pavonite (AgBi3S5), (11-1) slab by r2SCAN+rVV10 -> ionization potential 5.12 eV